First-principles data

At the r2SCAN+U shifted to the HSE06 gap level, Ca2CoZrO6 (P2_1/c) shows a principal refractive index at 589 nm (16° from a) of 2.55, a refractive index at 589 nm at 51° to the c axis of 2.56 and a refractive index at 589 nm in a direction 4° from the b axis of 2.58.
At the r2SCAN shifted to the HSE06 gap level, YZr2F11 (Ibam) shows a refractive index n_a at 589 nm of 1.52, a refractive index n_b at 589 nm of 1.52 and a refractive index n in the crystallographic c direction at λ = 589 nm of 1.50.
According to r2SCAN+U+rVV10 shifted to the HSE06 gap, MnOCl (P2_1/m) has a refractive index at 589 nm at 33° to the c axis of 1.94, a principal refractive index at 589 nm (40° from a) of 2.41 and a refractive index n_b at 589 nm of 2.44.
At the r2SCAN+rVV10 shifted to the HSE06 gap level, Cs2KAs (P6_3/mmc) shows an ordinary refractive index at 589 nm of 1.24 and a refractive index n in the crystallographic c direction at λ = 589 nm of 2.31.
According to r2SCAN shifted to the HSE06 gap, Sc2(SeO3)3·3H2O (R3c) has an ordinary refractive index at 589 nm of 1.73 and a refractive index n in the crystallographic c direction at λ = 589 nm of 1.81.
According to r2SCAN+rVV10 shifted to the HSE06 gap, Cs2Rb2HgP2 (R-3m) has an ordinary refractive index at 589 nm of 2.45 and a refractive index n in the crystallographic c direction at λ = 589 nm of 3.29.
At the r2SCAN+rVV10 shifted to the HSE06 gap level, C12H12N2S2 (P21/c) shows a refractive index at 589 nm at 33° to the c axis of 1.76, a refractive index n_b at 589 nm of 1.91 and a principal refractive index at 589 nm (10° from a) of 2.24.
According to r2SCAN+U shifted to the HSE06 gap, Cr3(PO4)2 (P-1) has a refractive index at 589 nm at 43° to the c axis of 1.73, a refractive index at 589 nm in a direction 18° from the b axis of 1.76 and a principal refractive index at 589 nm (36° from a) of 1.78.
At the r2SCAN+rVV10 shifted to the HSE06 gap level, Tl2ZnBr4 (P2_1/m) shows a refractive index n_b at 589 nm of 2.11, a refractive index nearly perpendicular to (100) at a wavelength of 589 nm of 2.15 and a refractive index at 589 nm at 6° to the c axis of 2.21.
According to r2SCAN shifted to the HSE06 gap, Si (C2/m) has a principal refractive index at 589 nm (38° from a) of 3.77, a refractive index n_b at 589 nm of 3.79 and a refractive index at 589 nm at 45° to the c axis of 4.01. When Si (Fd-3m) is measured, the refractive index is 3.44 (infrared).
At the r2SCAN+rVV10 shifted to the HSE06 gap level, Rb4AgAuP2 (C2/m) shows a refractive index n_b at 589 nm of 2.55, a principal refractive index at 589 nm (21° from a) of 3.16 and a refractive index at 589 nm at 21° to the c axis of 3.63.
According to r2SCAN+rVV10 shifted to the HSE06 gap, C16H12N2OS (P-1) has a principal refractive index at 589 nm (48° from a) of 1.80, a refractive index at 589 nm at 17° to the c axis of 1.91 and a refractive index at 589 nm in a direction 42° from the b axis of 2.05.
At the r2SCAN shifted to the HSE06 gap level, Ac3CmZr4O14 (R-3m) shows an ordinary refractive index at 589 nm of 2.04 and a refractive index n in the crystallographic c direction at λ = 589 nm of 2.05.
According to r2SCAN+rVV10 shifted to the HSE06 gap, Tl2HgCl4 (Pbam) has a refractive index n_a at 589 nm of 2.15, a refractive index n_b at 589 nm of 2.14 and a refractive index n in the crystallographic c direction at λ = 589 nm of 2.10.
According to r2SCAN+rVV10 shifted to the HSE06 gap, GaTaOBr4 (C2) has a refractive index n_b at 589 nm of 2.45, a RI (589 nm, ⊥ bc plane) of 2.47 and a refractive index n in the crystallographic c direction at λ = 589 nm of 2.94.
According to r2SCAN+rVV10 shifted to the HSE06 gap, Tl5AuCl4 (I4/m) has an ordinary refractive index at 589 nm of 3.28 and a refractive index n in the crystallographic c direction at λ = 589 nm of 0.91.
According to r2SCAN+rVV10 shifted to the HSE06 gap, C10H22O4 (P2_1/c) has a principal refractive index at 589 nm (25° from a) of 1.56, a refractive index n_b at 589 nm of 1.59 and a refractive index at 589 nm at 14° to the c axis of 1.59.
At the r2SCAN+U shifted to the HSE06 gap level, Ba2Ni3O8 (C2/m) shows a RI (589 nm, ⊥ bc plane) of 2.62, a refractive index n_b at 589 nm of 2.87 and a refractive index n in the crystallographic c direction at λ = 589 nm of 2.93.
At the r2SCAN+rVV10 shifted to the HSE06 gap level, Rb2KNpCl6 (P2_1/c) shows a principal refractive index at 589 nm (14° from a) of 1.61, a refractive index at 589 nm at 21° to the c axis of 1.62 and a refractive index n_b at 589 nm of 1.63.
At the r2SCAN shifted to the HSE06 gap level, Ba4Hf3TiO12 (Amm2) shows a refractive index n_a at 589 nm of 2.09, a refractive index n_b at 589 nm of 2.09 and a refractive index n in the crystallographic c direction at λ = 589 nm of 2.06.
According to r2SCAN shifted to the HSE06 gap, RbZn4As3 (P4/mmm) has an ordinary refractive index at 589 nm of 3.81 and a refractive index n in the crystallographic c direction at λ = 589 nm of 3.64.
At the r2SCAN+rVV10 shifted to the HSE06 gap level, Rb4Ag2BiAs (Amm2) shows a refractive index n_a at 589 nm of 3.68, a refractive index n_b at 589 nm of 3.00 and a refractive index n in the crystallographic c direction at λ = 589 nm of 3.83.
According to r2SCAN+rVV10 shifted to the HSE06 gap, CdIn2Br4 (Pbam) has a refractive index n_a at 589 nm of 2.43, a refractive index n_b at 589 nm of 2.34 and a refractive index n in the crystallographic c direction at λ = 589 nm of 2.44.
At the r2SCAN shifted to the HSE06 gap level, TlCuSc2S4 (Cmcm) shows a refractive index n_a at 589 nm of 3.15, a refractive index n_b at 589 nm of 3.01 and a refractive index n in the crystallographic c direction at λ = 589 nm of 3.24.